holmium digallide (P6/mmm), (10-10) slab, terminated by a half layer of Ho over Ga by r2SCAN → outer atoms move out from slab middle (Ho) -0.21 Å
V2Fe3Ge2 (R3m), (10-11) slab, terminated by a half layer of Ge over Fe, V, Fe, Ge and Fe, from the bulk band edges by r2SCAN → ionization energy 4.64 eV